Calculations on cubic Mg3V2Al18 (Fd-3m) with DFT (r2SCAN) yield a Mg root mean square displacement (1D RMSD) at 298 K of 0.113 angstrom, a V root mean square displacement (1D RMSD) at 298 K of 0.059 angstrom and an Al root mean square displacement (1D RMSD) at 298 K of 0.085 angstrom. With DFT (r2SCAN), we obtain for trigonal YRhTeO6 (P-31c) an Y root mean square displacement (1D RMSD) at 298 K of 0.067 angstrom, a Rh root mean square displacement (1D RMSD) at 298 K of 0.055 angstrom, a Te root mean square displacement (1D RMSD) at 298 K of 0.055 angstrom and an O root mean square displacement (1D RMSD) at 298 K of 0.077 angstrom. Calculations on tetragonal ZnInAlTe4 (I-4) with r2SCAN+rVV10 yield a Zn root mean square displacement (1D RMSD) at 298 K of 0.129 angstrom, an In root mean square displacement (1D RMSD) at 298 K of 0.120 angstrom, an Al root mean square displacement (1D RMSD) at 298 K of 0.120 angstrom and a Te root mean square displacement (1D RMSD) at 298 K of 0.116 angstrom. Calculations on trigonal KCdZn2(BO3)2F (P-31c) with DFT (r2SCAN) yield a K root mean square displacement (1D RMSD) at 298 K of 0.135 angstrom, a Cd root mean square displacement (1D RMSD) at 298 K of 0.087 angstrom, a Zn root mean square displacement (1D RMSD) at 298 K of 0.089 angstrom, a B root mean square displacement (1D RMSD) at 298 K of 0.085 angstrom, an O root mean square displacement (1D RMSD) at 298 K of 0.104 angstrom and a F root mean square displacement (1D RMSD) at 298 K of 0.160 angstrom. With r2SCAN+U+rVV10, we obtain for trigonal NiMn2O8 (P-3) a Ni root mean square displacement (1D RMSD) at 298 K of 0.098 angstrom, a Mn root mean square displacement (1D RMSD) at 298 K of 0.098 angstrom and an O root mean square displacement (1D RMSD) at 298 K of 0.128 angstrom. With DFT (r2SCAN), we obtain for orthorhombic barium metaniobate (C222_1) a Ba root mean square displacement (1D RMSD) at 298 K of 0.098 angstrom, a Nb root mean square displacement (1D RMSD) at 298 K of 0.068 angstrom and an O root mean square displacement (1D RMSD) at 298 K of 0.088 angstrom. With DFT (r2SCAN), we obtain for hexagonal Ca3GaN3 (P6_3/m) a Ca root mean square displacement (1D RMSD) at 298 K of 0.079 angstrom, a Ga root mean square displacement (1D RMSD) at 298 K of 0.071 angstrom and a N root mean square displacement (1D RMSD) at 298 K of 0.081 angstrom. Calculations on monoclinic AgZnGaSe3 (Cm) with r2SCAN+rVV10 yield an Ag root mean square displacement (1D RMSD) at 298 K of 0.175 angstrom, a Zn root mean square displacement (1D RMSD) at 298 K of 0.128 angstrom, a Ga root mean square displacement (1D RMSD) at 298 K of 0.112 angstrom and a Se root mean square displacement (1D RMSD) at 298 K of 0.117 angstrom. Calculations on trigonal Dy2O2(CN2) (P-3m1) with DFT (r2SCAN) yield a Dy root mean square displacement (1D RMSD) at 298 K of 0.068 angstrom, a C root mean square displacement (1D RMSD) at 298 K of 0.083 angstrom, an O root mean square displacement (1D RMSD) at 298 K of 0.078 angstrom and a N root mean square displacement (1D RMSD) at 298 K of 0.099 angstrom. With r2SCAN+U, we obtain for PdCrSbO6 (P42nm) a Pd root mean square displacement (1D RMSD) at 298 K of 0.046 angstrom, a Cr root mean square displacement (1D RMSD) at 298 K of 0.053 angstrom, a Sb root mean square displacement (1D RMSD) at 298 K of 0.049 angstrom and an O root mean square displacement (1D RMSD) at 298 K of 0.075 angstrom. With r2SCAN+rVV10, we obtain for NaGaCl4 (P212121) a Na root mean square displacement (1D RMSD) at 298 K of 0.209 angstrom, a Ga root mean square displacement (1D RMSD) at 298 K of 0.145 angstrom and a Cl root mean square displacement (1D RMSD) at 298 K of 0.170 angstrom. Calculations on BaSeO3 (P21/m) with DFT (r2SCAN) yield a Ba root mean square displacement (1D RMSD) at 298 K of 0.099 angstrom, a Se root mean square displacement (1D RMSD) at 298 K of 0.096 angstrom and an O root mean square displacement (1D RMSD) at 298 K of 0.123 angstrom. With r2SCAN+rVV10, we obtain for orthorhombic cesium tetrachlorocuprate (Pnma) a Cs root mean square displacement (1D RMSD) at 298 K of 0.185 angstrom, a Cu root mean square displacement (1D RMSD) at 298 K of 0.155 angstrom and a Cl root mean square displacement (1D RMSD) at 298 K of 0.196 angstrom. With DFT (r2SCAN), we obtain for tetragonal La2Fe2O3S2 (I4/mmm) a La root mean square displacement (1D RMSD) at 298 K of 0.075 angstrom, a Fe root mean square displacement (1D RMSD) at 298 K of 0.099 angstrom, an O root mean square displacement (1D RMSD) at 298 K of 0.098 angstrom and a S root mean square displacement (1D RMSD) at 298 K of 0.093 angstrom. With r2SCAN+U, we obtain for monoclinic CaVF5 (C2/c) a Ca root mean square displacement (1D RMSD) at 298 K of 0.087 angstrom, a V root mean square displacement (1D RMSD) at 298 K of 0.077 angstrom and a F root mean square displacement (1D RMSD) at 298 K of 0.141 angstrom. Calculations on tetragonal BaSrTi2N4 (P4mm) with DFT (r2SCAN) yield a Ba root mean square displacement (1D RMSD) at 298 K of 0.081 angstrom, a Sr root mean square displacement (1D RMSD) at 298 K of 0.092 angstrom, a Ti root mean square displacement (1D RMSD) at 298 K of 0.062 angstrom and a N root mean square displacement (1D RMSD) at 298 K of 0.085 angstrom.